LiAg$_2$NbSe$_4$ (No. 111) was studied in r²SCAN+rVV10, where its elastic constant (C11) equals 52.3 GPa, its elastic constant (C12) equals 9.2 GPa, its elastic constant (C13) equals 4.8 GPa, its elastic constant (C33) equals 31.0 GPa, its elastic constant (C44) equals 3.4 GPa and its elastic constant (C66) equals 6.2 GPa.
Within hybrid DFT (HSE06), Cs$_3$Sc$_3$TiS$_8$ (No. 166) is found to have a computed band gap of 1.92 eV.
BaYPt2Ga2 (P-3m1) was studied in DFT (r2SCAN), where its field gradient Vzz (Ga) equals 14.5 ×10²¹ V/m², its field gradient's asymmetry (Ga) equals 0.00, its quadrupole coupling size (Ga) equals 60.2 MHz and its highest NQR line (Ga) equals 30.1 MHz.
Within r²SCAN+U, CaCu(CO$_3$)$_2$ (No. 2) is found to have a field gradient Vzz (Ca) of -2.39 ×10²¹ V/m², a field gradient's asymmetry (Ca) of 0.84, a quadrupole coupling size (Ca) of 2.36 MHz, a highest NQR line (Ca) of 0.467 MHz, a field gradient Vzz (Cu) of -18.8 ×10²¹ V/m² and a field gradient's asymmetry (Cu) of 0.02.
Within DFT (r2SCAN), BaMgPdSn$_2$ (No. 129) is found to have an absorption of a small sphere in water (400 to 700 nm) of 21 μm²/μm³ and an absorption of a small sphere in water (700 to 1350 nm) of 9.2 μm²/μm³.
Nb$_2$VRu$_3$ (No. 123) was studied in DFT (r2SCAN), where its reflectance (450 nm) equals 64 %, its reflectance (550 nm) equals 61 %, its reflectance (633 nm) equals 61 % and its reflectance (650 nm) equals 61 %.
Ca$_2$Ni$_4$GaAs$_3$ (No. 115) was studied in DFT (r2SCAN), where its mean Bader charge (Ca) equals 1.40 e, its mean Bader charge (Ni) equals -0.22 e, its mean Bader charge (Ga) equals 0.17 e and its mean Bader charge (As) equals -0.70 e.
Within r²SCAN+rVV10, FrMgBr3 (P63/mmc) is found to have a field gradient Vzz (Br) of -10.6 ×10²¹ V/m², a field gradient's asymmetry (Br) of 0.42, a quadrupole coupling size (Br) of 79.2 MHz and a highest NQR line (Br) of 40.8 MHz.
Ba2TaO5 (Pnma) was studied in DFT (r2SCAN), where its elastic constant (C11) equals 140 GPa, its elastic constant (C12) equals 44.8 GPa, its elastic constant (C13) equals 55.9 GPa, its elastic constant (C22) equals 153 GPa, its elastic constant (C23) equals 53.2 GPa and its elastic constant (C33) equals 144 GPa.
NiSn2F6 (C2/c) was studied in r²SCAN+U shifted to the HSE06 gap, where its refractive index at 589 nm (at 23° from c) equals 1.78, its refractive index at 589 nm (at 38° from a) equals 1.82 and its refractive index at 589 nm (along b) equals 1.84.
Within r²SCAN+U, CsCr$_2$SnO$_8$ (No. 12) is found to have a sizes of spin moments (with spin-orbit coupling, Cr) of 0.42 μB and a net spin moment (with spin-orbit coupling) of 1.00 μB per formula unit.
NiCoSe$_4$ (No. 12) was studied in r²SCAN+rVV10 (remark: metallic, and in good metals electrons carry most of the heat), where its bulk over shear modulus equals 2.38, its longitudinal sound speed equals 3.84 km/s, its transverse sound speed equals 1.99 km/s, its mean sound speed equals 2.23 km/s, its Debye temperature equals 254 K and its minimum lattice thermal conductivity equals 0.64 W/(m K).
Within r²SCAN+rVV10, PdV$_2$Te$_4$ (No. 141) is found to have a states at Fermi level with spin-orbit coupling of 0.40 per eV per atom.
K$_4$VP$_2$S$_9$ (No. 33) was studied in r²SCAN+rVV10, where its nearest neighbours (P–S) equals 2.00 Å, its nearest neighbours (V–S) equals 2.11 Å and its nearest neighbours (K–S) equals 3.11 Å.
Sr$_4$As$_2$Te (No. 227) was studied in r²SCAN+rVV10, where its electrons per atom (filled shells, Te 5p) equals 5.4 and its band centre from the valence band top (filled shells, Te 5p) equals -1.49 eV.
Fr$_2$AuSbCl$_6$ (No. 225) was studied in r²SCAN+rVV10, where its volume equals 30.2 Å³ per atom.